{"formula": "monoclinic PdV2S2Se4", "sg": "C2/m, no. 12", "case": "neutral antisite Pd on the S sublattice, 27 atoms per supercell, pure elements as reference", "xc": "PET-OMat-S (machine-learned potential)", "remark": "doubtful: it includes the strain energy of another functional's geometry", "formation energy [eV]": 1.50}
{"formula": "CaRh2GaSi", "sg": "I4mm", "case": "Zn substituting for Si, 1 in 5", "xc": "BEEF-vdW", "remark": "doubtful: it includes the strain energy of another functional's geometry", "substitution energy [eV]": 1.45}
{"formula": "orthorhombic Ag4Sc4CdIn3Al4", "sg": "Immm, no. 71", "xc": "r2SCAN-L", "density of states within about 0.4 eV of the Fermi level [states/eV per atom]": 0.575}
{"formula": "rhombohedral titanium carbide (Ti8C5)", "sg": "R-3m, no. 166", "case": "S dopant on a C site (site 3 of 3), sublattice concentration 1/10", "xc": "HSE06", "remark": "doubtful: the average over energy may be far from the value at the Fermi level itself, and can even change the other way", "density of states within about 0.4 eV of the Fermi level [states/eV per atom]": 0.334}
{"formula": "Mg4TeSeS10", "sg": "P-1", "xc": "rMGGAC", "density of states within about 0.4 eV of the Fermi level [states/eV per atom]": 0.216}
{"formula": "Ba2CaS3", "sg": "Immm", "case": "(100) surface, 8.6 Å film", "xc": "LDA", "ionization potential [eV]": 3.72}
{"formula": "cubic V-W compound VW3", "sg": "Fm-3m, no. 225", "case": "(110) slab, d_slab = 6.6 Å", "xc": "MACE-MPA-0 (machine-learned potential)", "surface energy [J/m2]": 3.21}
{"formula": "rhombohedral lithium niobite (LiNbO2)", "sg": "R3m, no. 160", "case": "(11-20) slab, d_slab = 8.7 Å", "xc": "PBEsol", "surface energy [J/m2]": 2.46}
{"formula": "tetragonal Y-Ru-Cu compound Y4RuCu3", "sg": "P4/mmm, no. 123", "case": "(110) slab, d_slab = 4.8 Å", "xc": "HSE06", "density of states within about 0.2 eV of the Fermi level [states/eV per atom]": 0.669}
{"formula": "Sb2AsS2", "sg": "C2/m", "case": "Ga substituting for As, 10% Ga", "xc": "rVV10", "density of states within about 0.4 eV of the Fermi level [states/eV per atom]": 0.052}
{"formula": "monoclinic MnSn2O2Cl2", "sg": "C2/m, no. 12", "xc": "PBEsol+DMFT", "remark": "not the ground state", "largest lasting moment of a d shell in the paramagnet [μB]": 4.834, "largest instantaneous moment of a d shell [μB]": 4.851}
{"formula": "V5Al", "sg": "Cmmm", "case": "(100) surface, 6.4 Å film", "xc": "HSE12s", "remark": "doubtful: it includes the strain energy of another functional's geometry", "surface energy [J/m2]": 2.87}
{"formula": "monoclinic MgPb4S2Se3", "sg": "Cm, no. 8", "case": "In dopant on a Pb site (site 4 of 4), sublattice concentration 1/12", "xc": "r2SCAN+SOC", "remark": "doubtful: it includes the strain energy of another functional's geometry", "substitution energy [eV]": 0.34}
{"formula": "cubic manganese iridium silicide (Mn2IrSi)", "sg": "F-43m, no. 216", "case": "(110) slab, d_slab = 8.1 Å", "xc": "PBEsol", "remark": "doubtful", "work function [eV]": 4.82}
{"formula": "Fe2CoPd3", "sg": "P4/mmm", "xc": "vdW-DF-cx", "density of states within about 0.2 eV of the Fermi level [states/eV per atom]": 0.988, "spin polarisation near the Fermi level [%]": -73.91, "largest spin moment on one atom [μB]": 2.936}
{"formula": "Ti-Pt-Ni compound Ti2PtNi2", "case": "(100)-oriented film, thickness t ≈ 10 Å (ordered-cell indices), Fe substitution at the outermost Ni sites", "xc": "r2SCAN", "remark": "doubtful", "magnetic moment [μB/atom]": 0.26}
{"formula": "orthorhombic Ba-Mg-Ga compound BaMg2Ga6", "sg": "Immm, no. 71", "case": "La dopant on a Ba site, sublattice concentration 1/4", "xc": "WC", "density of states within about 0.4 eV of the Fermi level [states/eV per atom]": 0.326}
{"formula": "Co6Pd2FeNi", "sg": "Amm2", "xc": "PBEsol", "formation energy [eV/atom]": 0.06}
{"formula": "trigonal RhPCl2", "sg": "P3m1, no. 156", "case": "2D slab, 3-layer", "xc": "HSE06+D3", "calculated smallest direct gap [eV]": 2.066}
{"formula": "monoclinic discandium trisulfide (Sc2S3)", "sg": "C2/c, no. 15", "case": "P dopant on a S site (site 1 of 2), sublattice concentration 1/30", "experimental value": "undoped Sc2S3 (Fddd): band gap 2.78 eV", "xc": "r2SCAN+rVV10", "calculated widest gap near the Fermi level [eV]": 0.948, "calculated gap between filled and empty levels [eV]": 0.948}
{"formula": "ZrIr3B4", "sg": "P63/m", "case": "O substituting for B (6-fold site), 1 in 16", "xc": "r2SCAN+D3(BJ)", "density of states within about 0.4 eV of the Fermi level [states/eV per atom]": 0.217}
{"formula": "monoclinic magnesium vanadium selenide (MgV2Se4)", "sg": "C2/m, no. 12", "xc": "PET-OMat-S (machine-learned potential)", "formation energy [eV/atom]": -0.84}
{"formula": "Al4NPAs2", "sg": "I-42m", "xc": "PET-MAD-S 1.6 (machine-learned potential)", "formation energy [eV/atom]": -0.72}
{"formula": "tetragonal Zr-Cu-Ni-Ga compound Zr8CuNiGa2", "sg": "P422, no. 89", "xc": "WC", "density of states within about 0.4 eV of the Fermi level [states/eV per atom]": 1.272}